Relaxed structures from a DFT study of atomic Cl adsorbed on Si-terminated CoSi2(111) precovered with 9.0 Cl per nm²

They can include metastable forms and reference structures, such as a clean host or a free molecule. Learned potentials proposed many of the starting structures, and made any amorphous part.

A slab (Cl11Co36Si72), relaxed in rev-vdW-DF2 with the first 54 atoms held:
119
Lattice="11.3475 0 0 -5.6737 9.8272 0 0 0 27.5" pbc="T T F"
Si 0 2.184 6
Si 3.783 2.184 6
Si 7.565 2.184 6
Si -1.891 5.46 6
Si 1.891 5.46 6
Si 5.674 5.46 6
Si -3.782 8.735 6
Si 0 8.735 6
Si 3.783 8.735 6
Co 1.891 1.092 6.772
Co 5.674 1.092 6.772
Co 9.456 1.092 6.772
Co 0 4.368 6.772
Co 3.783 4.368 6.772
Co 7.565 4.368 6.772
Co -1.891 7.643 6.772
Co 1.891 7.643 6.772
Co 5.674 7.643 6.772
Si 0 0 7.544
Si 3.783 0 7.544
Si 7.565 0 7.544
Si -1.891 3.276 7.544
Si 1.891 3.276 7.544
Si 5.674 3.276 7.544
Si -3.783 6.552 7.544
Si 0 6.552 7.544
Si 3.783 6.552 7.544
Si 1.891 1.092 9.088
Si 5.674 1.092 9.088
Si 9.456 1.092 9.088
Si 0 4.368 9.088
Si 3.783 4.368 9.088
Si 7.565 4.368 9.088
Si -1.891 7.643 9.088
Si 1.891 7.643 9.088
Si 5.674 7.643 9.088
Co 0 0 9.861
Co 3.783 0 9.861
Co 7.565 0 9.861
Co -1.891 3.276 9.861
Co 1.891 3.276 9.861
Co 5.674 3.276 9.861
Co -3.783 6.552 9.861
Co 0 6.552 9.861
Co 3.783 6.552 9.861
Si 0 2.184 10.633
Si 3.783 2.184 10.633
Si 7.565 2.184 10.633
Si -1.891 5.46 10.633
Si 1.891 5.46 10.633
Si 5.674 5.46 10.633
Si -3.782 8.735 10.633
Si 0 8.735 10.633
Si 3.783 8.735 10.633
Si -1.863 3.284 12.139
Si 3.779 6.528 12.138
Si 7.569 6.509 12.145
Si -1.891 9.809 12.144
Si 5.659 9.815 12.139
Si 1.884 3.248 12.162
Si 5.646 3.25 12.151
Si -0.015 6.522 12.165
Si 1.856 9.803 12.151
Co 7.553 2.187 12.896
Co -0.026 2.173 13.041
Co 1.88 5.436 12.95
Co 5.64 5.421 13.001
Co -3.813 8.692 13.001
Co -0.042 8.725 13.044
Co 3.729 8.701 12.989
Co 3.772 2.137 13.057
Co -1.901 5.412 13.064
Si 1.863 1.059 13.516
Si 9.415 1.081 13.487
Si 5.639 7.638 13.52
Si 7.546 4.337 13.557
Si 3.757 4.353 13.586
Si -1.907 7.608 13.559
Si 1.866 7.599 13.562
Si 5.729 1.125 13.661
Si 0.044 4.371 13.689
Si 8.077 2.467 15.219
Si 6.292 5.871 15.192
Si 0.638 9.124 15.215
Si 0.619 2.519 15.336
Si 4.448 2.527 15.312
Si 2.464 5.733 15.301
Si -3.138 9.041 15.265
Si 4.369 9.033 15.266
Si -1.313 5.753 15.353
Co 2.537 1.428 15.58
Co 10.075 1.426 15.562
Co 6.309 8.014 15.648
Co 4.479 4.73 15.727
Co 8.092 4.689 15.737
Co -1.179 7.968 15.68
Co 2.453 7.95 15.71
Co 6.266 1.331 15.962
Co 0.574 4.62 15.953
Si 0.628 0.349 16.59
Si 4.276 0.272 16.643
Si 8.303 0.312 16.636
Si -1.445 3.489 16.643
Si 2.611 3.544 16.644
Si -3.144 6.93 16.644
Si 4.385 6.905 16.632
Si 6.296 4.248 17.193
Si 0.64 7.503 17.16
Cl 6.263 2.259 18.017
Cl 0.574 5.551 18.026
Cl 0.596 0.401 18.652
Cl 3.839 0.36 18.654
Cl 8.704 0.392 18.654
Cl -1.602 3.442 18.713
Cl 2.774 3.463 18.71
Cl -2.799 7.068 18.678
Cl 4.036 7.075 18.665
Cl 6.296 4.997 19.134
Cl 0.627 8.346 19.063

A slab (Cl11Co36Si72), relaxed in rev-vdW-DF2 with the first 54 atoms held:
119
Lattice="11.3475 0 0 -5.6737 9.8272 0 0 0 27.5" pbc="T T F"
Si 0 2.184 6
Si 3.783 2.184 6
Si 7.565 2.184 6
Si -1.891 5.46 6
Si 1.891 5.46 6
Si 5.674 5.46 6
Si -3.782 8.735 6
Si 0 8.735 6
Si 3.783 8.735 6
Co 1.891 1.092 6.772
Co 5.674 1.092 6.772
Co 9.456 1.092 6.772
Co 0 4.368 6.772
Co 3.783 4.368 6.772
Co 7.565 4.368 6.772
Co -1.891 7.643 6.772
Co 1.891 7.643 6.772
Co 5.674 7.643 6.772
Si 0 0 7.544
Si 3.783 0 7.544
Si 7.565 0 7.544
Si -1.891 3.276 7.544
Si 1.891 3.276 7.544
Si 5.674 3.276 7.544
Si -3.783 6.552 7.544
Si 0 6.552 7.544
Si 3.783 6.552 7.544
Si 1.891 1.092 9.088
Si 5.674 1.092 9.088
Si 9.456 1.092 9.088
Si 0 4.368 9.088
Si 3.783 4.368 9.088
Si 7.565 4.368 9.088
Si -1.891 7.643 9.088
Si 1.891 7.643 9.088
Si 5.674 7.643 9.088
Co 0 0 9.861
Co 3.783 0 9.861
Co 7.565 0 9.861
Co -1.891 3.276 9.861
Co 1.891 3.276 9.861
Co 5.674 3.276 9.861
Co -3.783 6.552 9.861
Co 0 6.552 9.861
Co 3.783 6.552 9.861
Si 0 2.184 10.633
Si 3.783 2.184 10.633
Si 7.565 2.184 10.633
Si -1.891 5.46 10.633
Si 1.891 5.46 10.633
Si 5.674 5.46 10.633
Si -3.782 8.735 10.633
Si 0 8.735 10.633
Si 3.783 8.735 10.633
Si -0.004 0.021 12.146
Si 3.775 6.53 12.141
Si 7.571 6.5 12.145
Si 5.653 3.22 12.159
Si -1.851 3.263 12.15
Si 1.866 3.295 12.186
Si 0.007 6.55 12.174
Si -1.866 9.803 12.167
Si 1.836 9.776 12.174
Co 7.569 2.141 12.868
Co 3.749 8.71 12.875
Co 3.759 2.137 13.047
Co -1.882 5.402 13.031
Co 5.634 5.402 12.969
Co 1.884 5.52 13
Co -3.831 8.687 12.982
Co -0.02 2.202 13.122
Co -0.009 8.712 13.139
Si 9.427 1.046 13.544
Si 1.867 1.051 13.53
Si 7.541 4.304 13.519
Si -1.927 7.606 13.54
Si 5.621 7.608 13.497
Si 3.733 4.355 13.569
Si 5.727 1.132 13.733
Si 0.084 4.41 13.791
Si 1.974 7.689 13.817
Si 4.088 8.852 15.149
Si 7.967 2.319 15.178
Si 6.142 5.738 15.246
Si 4.288 2.508 15.344
Si -1.48 5.701 15.299
Si -3.29 9.01 15.263
Si 0.444 2.476 15.43
Si 2.182 5.722 15.372
Si 0.534 9.077 15.388
Co 2.402 1.405 15.647
Co 6.142 7.952 15.639
Co 9.966 1.232 15.744
Co 8.014 4.563 15.672
Co 4.185 4.725 15.71
Co -1.373 7.923 15.681
Co 6.078 1.426 16.011
Co 0.327 4.598 16.15
Co 2.359 7.936 16.245
Si 0.55 0.243 16.637
Si -3.326 6.834 16.592
Si 4.162 0.23 16.675
Si -1.643 3.334 16.692
Si 2.397 3.538 16.688
Si 6.101 3.694 16.674
Si 4.378 6.843 16.721
Si 0.276 6.889 16.788
Si 8.822 0.137 17.337
Cl 7.01 1.073 18.012
Cl -0.111 5.352 18.294
Cl 1.47 7.807 18.373
Cl 0.97 0.392 18.65
Cl 4.126 0.066 18.745
Cl 2.583 3.45 18.747
Cl 6.019 3.842 18.738
Cl -3.314 6.784 18.66
Cl 9.416 3.102 18.75
Cl 4.564 6.64 18.767
Cl 3.736 9.666 19.317

A slab (Cl11Co36Si72), relaxed in rev-vdW-DF2 with the first 54 atoms held:
119
Lattice="11.3475 0 0 -5.6737 9.8272 0 0 0 27.5" pbc="T T F"
Si 0 2.184 6
Si 3.783 2.184 6
Si 7.565 2.184 6
Si -1.891 5.46 6
Si 1.891 5.46 6
Si 5.674 5.46 6
Si -3.782 8.735 6
Si 0 8.735 6
Si 3.783 8.735 6
Co 1.891 1.092 6.772
Co 5.674 1.092 6.772
Co 9.456 1.092 6.772
Co 0 4.368 6.772
Co 3.783 4.368 6.772
Co 7.565 4.368 6.772
Co -1.891 7.643 6.772
Co 1.891 7.643 6.772
Co 5.674 7.643 6.772
Si 0 0 7.544
Si 3.783 0 7.544
Si 7.565 0 7.544
Si -1.891 3.276 7.544
Si 1.891 3.276 7.544
Si 5.674 3.276 7.544
Si -3.783 6.552 7.544
Si 0 6.552 7.544
Si 3.783 6.552 7.544
Si 1.891 1.092 9.088
Si 5.674 1.092 9.088
Si 9.456 1.092 9.088
Si 0 4.368 9.088
Si 3.783 4.368 9.088
Si 7.565 4.368 9.088
Si -1.891 7.643 9.088
Si 1.891 7.643 9.088
Si 5.674 7.643 9.088
Co 0 0 9.861
Co 3.783 0 9.861
Co 7.565 0 9.861
Co -1.891 3.276 9.861
Co 1.891 3.276 9.861
Co 5.674 3.276 9.861
Co -3.783 6.552 9.861
Co 0 6.552 9.861
Co 3.783 6.552 9.861
Si 0 2.184 10.633
Si 3.783 2.184 10.633
Si 7.565 2.184 10.633
Si -1.891 5.46 10.633
Si 1.891 5.46 10.633
Si 5.674 5.46 10.633
Si -3.782 8.735 10.633
Si 0 8.735 10.633
Si 3.783 8.735 10.633
Si 9.455 3.255 12.143
Si 3.825 6.549 12.149
Si 1.892 9.779 12.147
Si 3.787 0.026 12.15
Si 1.884 3.257 12.169
Si 5.627 3.29 12.167
Si -3.772 6.535 12.152
Si 0.007 6.481 12.162
Si 5.651 9.804 12.163
Co 1.951 5.417 12.922
Co -3.79 8.731 12.91
Co 7.506 2.136 12.963
Co -0.044 2.176 13.028
Co -1.893 5.39 13.04
Co 5.674 5.5 12.987
Co -0.047 8.679 12.978
Co 3.746 2.211 13.099
Co 3.786 8.683 13.065
Si 9.416 1.07 13.53
Si 7.52 4.336 13.515
Si -1.939 7.607 13.514
Si 1.865 7.591 13.524
Si 5.645 1.05 13.551
Si 1.862 1.056 13.568
Si 0.075 4.394 13.716
Si 3.853 4.421 13.788
Si 5.764 7.665 13.759
Si 8.047 2.466 15.245
Si 2.223 5.662 15.224
Si 0.566 2.467 15.279
Si 4.319 2.483 15.326
Si -1.408 5.681 15.337
Si 5.907 5.66 15.338
Si -3.402 8.922 15.266
Si 0.514 9.01 15.261
Si 4.305 9.05 15.315
Co 9.993 1.416 15.647
Co -1.397 7.906 15.627
Co 6.195 1.375 15.701
Co 7.945 4.693 15.655
Co 2.421 7.913 15.656
Co 2.462 1.316 15.764
Co 0.405 4.601 16.015
Co 6.122 7.896 16.11
Co 4.034 4.528 16.203
Si 4.33 0.199 16.604
Si 8.089 0.286 16.609
Si -1.597 3.528 16.645
Si 0.499 6.902 16.643
Si 0.529 0.402 16.694
Si 6.198 3.518 16.695
Si -3.218 6.81 16.667
Si 4.056 6.86 16.729
Si 2.747 2.813 17.41
Cl 1.017 3.892 18.065
Cl 3.588 5.412 18.289
Cl 5.362 7.728 18.271
Cl -1.212 9.612 18.62
Cl 8.096 0.198 18.678
Cl -1.875 3.402 18.694
Cl -2.961 6.672 18.719
Cl 0.57 6.961 18.716
Cl 0.514 0.723 18.758
Cl 6.324 3.545 18.755
Cl 3.343 2.505 19.379

A slab (Cl11Co36Si72), relaxed in rev-vdW-DF2 with the first 54 atoms held:
119
Lattice="11.3475 0 0 -5.6737 9.8272 0 0 0 27.5" pbc="T T F"
Si 0 2.184 6
Si 3.783 2.184 6
Si 7.565 2.184 6
Si -1.891 5.46 6
Si 1.891 5.46 6
Si 5.674 5.46 6
Si -3.782 8.735 6
Si 0 8.735 6
Si 3.783 8.735 6
Co 1.891 1.092 6.772
Co 5.674 1.092 6.772
Co 9.456 1.092 6.772
Co 0 4.368 6.772
Co 3.783 4.368 6.772
Co 7.565 4.368 6.772
Co -1.891 7.643 6.772
Co 1.891 7.643 6.772
Co 5.674 7.643 6.772
Si 0 0 7.544
Si 3.783 0 7.544
Si 7.565 0 7.544
Si -1.891 3.276 7.544
Si 1.891 3.276 7.544
Si 5.674 3.276 7.544
Si -3.783 6.552 7.544
Si 0 6.552 7.544
Si 3.783 6.552 7.544
Si 1.891 1.092 9.088
Si 5.674 1.092 9.088
Si 9.456 1.092 9.088
Si 0 4.368 9.088
Si 3.783 4.368 9.088
Si 7.565 4.368 9.088
Si -1.891 7.643 9.088
Si 1.891 7.643 9.088
Si 5.674 7.643 9.088
Co 0 0 9.861
Co 3.783 0 9.861
Co 7.565 0 9.861
Co -1.891 3.276 9.861
Co 1.891 3.276 9.861
Co 5.674 3.276 9.861
Co -3.783 6.552 9.861
Co 0 6.552 9.861
Co 3.783 6.552 9.861
Si 0 2.184 10.633
Si 3.783 2.184 10.633
Si 7.565 2.184 10.633
Si -1.891 5.46 10.633
Si 1.891 5.46 10.633
Si 5.674 5.46 10.633
Si -3.782 8.735 10.633
Si 0 8.735 10.633
Si 3.783 8.735 10.633
Si 5.665 3.248 12.132
Si -1.881 3.263 12.141
Si 1.86 3.267 12.149
Si 3.769 6.535 12.137
Si 7.582 6.517 12.13
Si -1.888 9.798 12.133
Si 1.879 9.798 12.147
Si 5.671 9.807 12.136
Si -0.012 6.542 12.154
Co -0.035 2.158 13.037
Co 3.749 2.156 13.003
Co 7.552 2.153 12.999
Co 5.65 5.418 12.991
Co 1.855 5.461 12.995
Co -3.784 8.689 13.007
Co 3.757 8.695 12.995
Co -1.892 5.431 13.05
Co -0.012 8.731 13.063
Si 1.869 1.06 13.494
Si 9.448 1.055 13.544
Si 7.561 4.348 13.515
Si 3.745 4.365 13.506
Si 5.682 7.608 13.497
Si 5.655 1.115 13.569
Si 0.016 4.349 13.641
Si -1.878 7.621 13.573
Si 1.89 7.633 13.621
Si 8.283 2.535 15.208
Si 4.47 2.621 15.235
Si 6.389 5.861 15.229
Si 4.521 9.03 15.178
Si 0.773 9.239 15.212
Si 0.66 2.525 15.321
Si -1.161 5.885 15.316
Si 2.499 5.875 15.308
Si -3.039 9.108 15.255
Co 2.61 1.493 15.525
Co 4.458 4.825 15.55
Co 8.3 4.745 15.588
Co 6.434 8.029 15.593
Co 10.162 1.363 15.679
Co 6.332 1.596 15.726
Co -1.076 8.095 15.68
Co 0.661 4.654 15.845
Co 2.594 8.087 15.813
Si 0.783 0.352 16.594
Si 4.396 0.434 16.584
Si -1.321 3.537 16.633
Si 2.669 3.612 16.581
Si 6.343 3.841 16.58
Si -3.038 6.949 16.614
Si 4.52 6.917 16.618
Si 8.905 0.111 17.178
Si 0.748 7.636 17.189
Cl 7.189 1.234 17.788
Cl 0.609 5.606 17.904
Cl 1.073 0.462 18.628
Cl 4.241 0.586 18.632
Cl 2.799 3.534 18.643
Cl 6.301 3.987 18.644
Cl -1.473 3.386 18.699
Cl 4.513 6.676 18.666
Cl -2.995 6.93 18.681
Cl 0.787 8.26 19.185
Cl 3.788 9.699 19.157

A slab (Cl11Co36Si72), relaxed in rev-vdW-DF2 with the first 54 atoms held:
119
Lattice="11.3475 0 0 -5.6737 9.8272 0 0 0 27.5" pbc="T T F"
Si 0 2.184 6
Si 3.783 2.184 6
Si 7.565 2.184 6
Si -1.891 5.46 6
Si 1.891 5.46 6
Si 5.674 5.46 6
Si -3.782 8.735 6
Si 0 8.735 6
Si 3.783 8.735 6
Co 1.891 1.092 6.772
Co 5.674 1.092 6.772
Co 9.456 1.092 6.772
Co 0 4.368 6.772
Co 3.783 4.368 6.772
Co 7.565 4.368 6.772
Co -1.891 7.643 6.772
Co 1.891 7.643 6.772
Co 5.674 7.643 6.772
Si 0 0 7.544
Si 3.783 0 7.544
Si 7.565 0 7.544
Si -1.891 3.276 7.544
Si 1.891 3.276 7.544
Si 5.674 3.276 7.544
Si -3.783 6.552 7.544
Si 0 6.552 7.544
Si 3.783 6.552 7.544
Si 1.891 1.092 9.088
Si 5.674 1.092 9.088
Si 9.456 1.092 9.088
Si 0 4.368 9.088
Si 3.783 4.368 9.088
Si 7.565 4.368 9.088
Si -1.891 7.643 9.088
Si 1.891 7.643 9.088
Si 5.674 7.643 9.088
Co 0 0 9.861
Co 3.783 0 9.861
Co 7.565 0 9.861
Co -1.891 3.276 9.861
Co 1.891 3.276 9.861
Co 5.674 3.276 9.861
Co -3.783 6.552 9.861
Co 0 6.552 9.861
Co 3.783 6.552 9.861
Si 0 2.184 10.633
Si 3.783 2.184 10.633
Si 7.565 2.184 10.633
Si -1.891 5.46 10.633
Si 1.891 5.46 10.633
Si 5.674 5.46 10.633
Si -3.782 8.735 10.633
Si 0 8.735 10.633
Si 3.783 8.735 10.633
Si 5.655 3.249 12.125
Si 3.768 6.534 12.141
Si 1.907 9.788 12.138
Si 0.079 0.035 12.19
Si 1.822 3.241 12.196
Si -1.842 3.275 12.187
Si -0.03 6.491 12.19
Si -3.742 6.56 12.187
Si -1.914 9.745 12.185
Co 3.729 2.13 12.884
Co 7.516 2.146 12.945
Co 1.86 5.456 12.927
Co 0.044 8.664 12.903
Co 3.811 8.724 12.89
Co 5.631 5.415 12.97
Co -1.891 5.435 13.132
Co 0.009 2.183 13.229
Co -3.767 8.736 13.176
Si 5.616 1.033 13.479
Si 9.42 1.053 13.51
Si 3.718 4.315 13.499
Si 7.532 4.331 13.512
Si 5.649 7.615 13.509
Si 1.972 7.636 13.696
Si -1.804 7.672 13.796
Si 1.955 1.134 13.887
Si 0.082 4.401 13.884
Si 4.043 2.348 15.203
Si 7.94 2.382 15.226
Si 0.374 8.889 15.188
Si 2.142 5.573 15.254
Si 6.092 5.661 15.263
Si 4.026 8.815 15.251
Si -1.471 5.726 15.432
Si -3.316 8.949 15.48
Co 6.024 1.323 15.625
Si 0.394 2.427 15.571
Co 4.176 4.574 15.638
Co 9.833 1.222 15.669
Co 7.994 4.583 15.669
Co 6.083 7.879 15.659
Co 2.197 7.746 16.027
Co -1.405 7.87 16.137
Co 2.266 1.319 16.231
Co 0.305 4.587 16.244
Si 4.327 0.239 16.625
Si 7.885 0.271 16.581
Si 6.049 3.486 16.562
Si 4.274 6.698 16.613
Si 0.264 0.131 16.703
Si -1.678 3.337 16.705
Si -3.429 6.732 16.69
Si 2.403 3.602 16.803
Si -0.46 7.379 18.089
Cl 1.711 7.411 18.201
Cl 3.298 0.791 18.401
Cl -0.277 5.272 18.456
Cl 7.465 0.522 18.609
Cl 5.94 3.483 18.626
Cl 9.378 2.914 18.716
Cl 4.537 6.649 18.669
Cl 0.01 0.044 18.76
Cl -3.597 6.542 18.753
Cl 2.532 3.836 18.866
Cl -0.837 8.074 20.008

A slab (Cl11Co36Si72), relaxed in rev-vdW-DF2 with the first 54 atoms held:
119
Lattice="11.3475 0 0 -5.6737 9.8272 0 0 0 27.5" pbc="T T F"
Si 0 2.184 6
Si 3.783 2.184 6
Si 7.565 2.184 6
Si -1.891 5.46 6
Si 1.891 5.46 6
Si 5.674 5.46 6
Si -3.782 8.735 6
Si 0 8.735 6
Si 3.783 8.735 6
Co 1.891 1.092 6.772
Co 5.674 1.092 6.772
Co 9.456 1.092 6.772
Co 0 4.368 6.772
Co 3.783 4.368 6.772
Co 7.565 4.368 6.772
Co -1.891 7.643 6.772
Co 1.891 7.643 6.772
Co 5.674 7.643 6.772
Si 0 0 7.544
Si 3.783 0 7.544
Si 7.565 0 7.544
Si -1.891 3.276 7.544
Si 1.891 3.276 7.544
Si 5.674 3.276 7.544
Si -3.783 6.552 7.544
Si 0 6.552 7.544
Si 3.783 6.552 7.544
Si 1.891 1.092 9.088
Si 5.674 1.092 9.088
Si 9.456 1.092 9.088
Si 0 4.368 9.088
Si 3.783 4.368 9.088
Si 7.565 4.368 9.088
Si -1.891 7.643 9.088
Si 1.891 7.643 9.088
Si 5.674 7.643 9.088
Co 0 0 9.861
Co 3.783 0 9.861
Co 7.565 0 9.861
Co -1.891 3.276 9.861
Co 1.891 3.276 9.861
Co 5.674 3.276 9.861
Co -3.783 6.552 9.861
Co 0 6.552 9.861
Co 3.783 6.552 9.861
Si 0 2.184 10.633
Si 3.783 2.184 10.633
Si 7.565 2.184 10.633
Si -1.891 5.46 10.633
Si 1.891 5.46 10.633
Si 5.674 5.46 10.633
Si -3.782 8.735 10.633
Si 0 8.735 10.633
Si 3.783 8.735 10.633
Si 5.657 3.25 12.132
Si -1.873 3.271 12.133
Si 1.879 3.263 12.148
Si 3.766 6.533 12.141
Si 7.575 6.518 12.129
Si -1.907 9.795 12.135
Si 1.871 9.807 12.138
Si 5.668 9.8 12.132
Si 0 6.534 12.156
Co 3.754 2.138 13.021
Co -0.003 2.16 13.026
Co 7.544 2.168 12.998
Co -1.875 5.441 13.049
Co 1.872 5.448 13.036
Co 5.648 5.42 12.997
Co -3.817 8.673 13.001
Co -0.034 8.736 13.03
Co 3.739 8.702 13.003
Si 1.882 1.048 13.536
Si 9.453 1.072 13.475
Si 3.767 4.345 13.54
Si 7.57 4.365 13.493
Si 5.64 7.614 13.521
Si 5.669 1.108 13.577
Si 0.013 4.339 13.628
Si -1.881 7.625 13.586
Si 1.863 7.642 13.595
Si 4.5 2.565 15.228
Si 8.328 2.603 15.206
Si 6.39 5.849 15.228
Si -3.156 9.024 15.204
Si 0.67 9.227 15.2
Si 0.789 2.52 15.31
Si -1.094 5.925 15.324
Si 2.587 5.891 15.282
Si 4.447 9.09 15.255
Co 10.226 1.483 15.513
Co 8.356 4.804 15.537
Co 2.687 1.361 15.647
Co 4.495 4.768 15.604
Co 6.331 8.004 15.63
Co 6.48 1.6 15.719
Co 2.515 8.1 15.724
Co 0.769 4.666 15.78
Co -1.168 8.141 15.785
Si 0.676 0.357 16.578
Si 8.42 0.468 16.593
Si 2.741 3.531 16.615
Si -1.221 3.605 16.561
Si 6.485 3.836 16.582
Si -3.083 6.906 16.614
Si 4.472 6.936 16.631
Si 3.931 0.125 17.151
Si 0.707 7.661 17.18
Cl 5.663 1.228 17.788
Cl 0.812 5.613 17.843
Cl 0.384 0.41 18.612
Cl 8.567 0.598 18.644
Cl -1.352 3.522 18.622
Cl 6.477 4 18.646
Cl 2.843 3.389 18.683
Cl -3.106 6.696 18.664
Cl 4.367 6.908 18.698
Cl -2.307 9.719 19.13
Cl 0.672 8.241 19.188

A slab (Cl11Co36Si72), relaxed in rev-vdW-DF2 with the first 54 atoms held:
119
Lattice="11.3475 0 0 -5.6737 9.8272 0 0 0 27.5" pbc="T T F"
Si 0 2.184 6
Si 3.783 2.184 6
Si 7.565 2.184 6
Si -1.891 5.46 6
Si 1.891 5.46 6
Si 5.674 5.46 6
Si -3.782 8.735 6
Si 0 8.735 6
Si 3.783 8.735 6
Co 1.891 1.092 6.772
Co 5.674 1.092 6.772
Co 9.456 1.092 6.772
Co 0 4.368 6.772
Co 3.783 4.368 6.772
Co 7.565 4.368 6.772
Co -1.891 7.643 6.772
Co 1.891 7.643 6.772
Co 5.674 7.643 6.772
Si 0 0 7.544
Si 3.783 0 7.544
Si 7.565 0 7.544
Si -1.891 3.276 7.544
Si 1.891 3.276 7.544
Si 5.674 3.276 7.544
Si -3.783 6.552 7.544
Si 0 6.552 7.544
Si 3.783 6.552 7.544
Si 1.891 1.092 9.088
Si 5.674 1.092 9.088
Si 9.456 1.092 9.088
Si 0 4.368 9.088
Si 3.783 4.368 9.088
Si 7.565 4.368 9.088
Si -1.891 7.643 9.088
Si 1.891 7.643 9.088
Si 5.674 7.643 9.088
Co 0 0 9.861
Co 3.783 0 9.861
Co 7.565 0 9.861
Co -1.891 3.276 9.861
Co 1.891 3.276 9.861
Co 5.674 3.276 9.861
Co -3.783 6.552 9.861
Co 0 6.552 9.861
Co 3.783 6.552 9.861
Si 0 2.184 10.633
Si 3.783 2.184 10.633
Si 7.565 2.184 10.633
Si -1.891 5.46 10.633
Si 1.891 5.46 10.633
Si 5.674 5.46 10.633
Si -3.782 8.735 10.633
Si 0 8.735 10.633
Si 3.783 8.735 10.633
Si 5.665 3.248 12.132
Si -1.881 3.263 12.141
Si 1.86 3.267 12.149
Si 3.769 6.535 12.137
Si 7.582 6.517 12.13
Si -1.889 9.798 12.133
Si 1.879 9.798 12.147
Si 5.671 9.807 12.136
Si -0.012 6.542 12.154
Co -0.036 2.158 13.037
Co 3.749 2.156 13.003
Co 7.552 2.153 12.999
Co 5.65 5.418 12.991
Co 1.855 5.46 12.995
Co -3.784 8.689 13.007
Co 3.757 8.695 12.995
Co -1.892 5.431 13.05
Co -0.012 8.731 13.063
Si 1.869 1.06 13.494
Si 9.448 1.055 13.544
Si 7.561 4.348 13.515
Si 3.744 4.365 13.506
Si 5.682 7.608 13.497
Si 5.655 1.115 13.568
Si 0.016 4.349 13.641
Si -1.878 7.621 13.573
Si 1.89 7.633 13.621
Si 8.283 2.535 15.208
Si 4.47 2.621 15.234
Si 6.389 5.861 15.229
Si 4.52 9.03 15.178
Si 0.772 9.239 15.212
Si 0.66 2.525 15.32
Si -1.161 5.885 15.315
Si 2.499 5.875 15.308
Si -3.039 9.108 15.255
Co 2.61 1.493 15.525
Co 4.458 4.825 15.55
Co 8.299 4.745 15.588
Co 6.434 8.029 15.593
Co 10.162 1.363 15.679
Co 6.332 1.596 15.726
Co -1.076 8.095 15.679
Co 0.661 4.654 15.845
Co 2.594 8.087 15.813
Si 0.783 0.352 16.594
Si 4.396 0.434 16.584
Si -1.321 3.537 16.633
Si 2.669 3.611 16.581
Si 6.342 3.841 16.58
Si -3.038 6.949 16.614
Si 4.52 6.917 16.618
Si 8.905 0.111 17.178
Si 0.748 7.636 17.189
Cl 7.189 1.234 17.788
Cl 0.608 5.606 17.904
Cl 1.073 0.462 18.628
Cl 4.24 0.585 18.632
Cl 2.799 3.534 18.643
Cl 6.301 3.987 18.644
Cl -1.473 3.386 18.699
Cl 4.513 6.677 18.666
Cl -2.995 6.93 18.681
Cl 0.787 8.26 19.185
Cl 3.787 9.699 19.157

A slab (Cl10Co36Si72), relaxed in rev-vdW-DF2 with the first 54 atoms held:
118
Lattice="11.3475 0 0 -5.6737 9.8272 0 0 0 27.5" pbc="T T F"
Si 0 2.184 6
Si 3.783 2.184 6
Si 7.565 2.184 6
Si -1.891 5.46 6
Si 1.891 5.46 6
Si 5.674 5.46 6
Si -3.782 8.735 6
Si 0 8.735 6
Si 3.783 8.735 6
Co 1.891 1.092 6.772
Co 5.674 1.092 6.772
Co 9.456 1.092 6.772
Co 0 4.368 6.772
Co 3.783 4.368 6.772
Co 7.565 4.368 6.772
Co -1.891 7.643 6.772
Co 1.891 7.643 6.772
Co 5.674 7.643 6.772
Si 0 0 7.544
Si 3.783 0 7.544
Si 7.565 0 7.544
Si -1.891 3.276 7.544
Si 1.891 3.276 7.544
Si 5.674 3.276 7.544
Si -3.783 6.552 7.544
Si 0 6.552 7.544
Si 3.783 6.552 7.544
Si 1.891 1.092 9.088
Si 5.674 1.092 9.088
Si 9.456 1.092 9.088
Si 0 4.368 9.088
Si 3.783 4.368 9.088
Si 7.565 4.368 9.088
Si -1.891 7.643 9.088
Si 1.891 7.643 9.088
Si 5.674 7.643 9.088
Co 0 0 9.861
Co 3.783 0 9.861
Co 7.565 0 9.861
Co -1.891 3.276 9.861
Co 1.891 3.276 9.861
Co 5.674 3.276 9.861
Co -3.783 6.552 9.861
Co 0 6.552 9.861
Co 3.783 6.552 9.861
Si 0 2.184 10.633
Si 3.783 2.184 10.633
Si 7.565 2.184 10.633
Si -1.891 5.46 10.633
Si 1.891 5.46 10.633
Si 5.674 5.46 10.633
Si -3.782 8.735 10.633
Si 0 8.735 10.633
Si 3.783 8.735 10.633
Si 0.049 0.006 12.181
Si 1.868 3.231 12.208
Si 5.656 3.243 12.159
Si -1.852 3.274 12.176
Si 0.014 6.538 12.183
Si 3.776 6.505 12.167
Si -3.734 6.565 12.173
Si -1.869 9.81 12.196
Si 1.891 9.793 12.153
Co 7.547 2.162 12.897
Co 5.691 5.446 12.895
Co 0.031 8.722 12.948
Co 3.792 8.685 12.896
Co 3.769 2.152 12.992
Co 1.87 5.431 12.962
Co -1.861 5.454 12.994
Co -3.747 8.746 13.037
Co -0.008 2.166 13.138
Si 9.408 1.04 13.508
Si 7.568 4.348 13.561
Si 3.785 4.363 13.622
Si 5.685 7.628 13.582
Si 5.678 1.091 13.735
Si 1.924 7.621 13.72
Si 1.901 1.095 13.845
Si 0.017 4.366 13.831
Si -1.847 7.647 13.754
Si 7.611 2.226 15.184
Si 5.786 5.467 15.192
Si 3.875 8.701 15.179
Si 0.148 8.759 15.215
Si 3.853 2.205 15.327
Si -1.794 5.536 15.304
Si 1.913 5.477 15.286
Si -3.597 8.745 15.361
Si 0.127 2.326 15.499
Co 9.565 1.109 15.71
Co 7.672 4.404 15.797
Co 5.809 7.673 15.832
Co 3.866 4.412 15.858
Co 5.753 1.155 16.061
Co -1.622 7.671 16.116
Co 1.999 7.673 16.063
Co 1.953 1.133 16.181
Co 0.022 4.505 16.196
Si 7.749 0.076 16.478
Si 3.958 6.556 16.478
Si -1.757 9.824 16.632
Si 11.334 0.002 16.66
Si 9.402 3.202 16.683
Si 5.765 3.411 16.683
Si -3.655 6.568 16.683
Si 2.016 3.402 16.795
Si -0.652 7.249 18.083
Cl 6.607 0.651 18.226
Cl 1.564 7.391 18.324
Cl 2.855 0.544 18.39
Cl -0.499 5.149 18.432
Cl 9.121 2.713 18.707
Cl 5.615 3.662 18.748
Cl 7.319 6.578 18.737
Cl 5.243 9.556 18.695
Cl 2.214 3.631 18.862
Cl -1.118 7.927 19.991
